Calculations on an In atom (bonded to 6 O at 2.06 to 2.34 Å) in amorphous InGaZnO4 of low density (5.24 g/cm³) (defect-free, quenched sample 8) with LAK on r²SCAN geometries (remark: such values missed their lab check, which had only other elements; a learned potential made the glass) yield a quadrupole coupling C_Q of ¹¹⁵In of -211 MHz.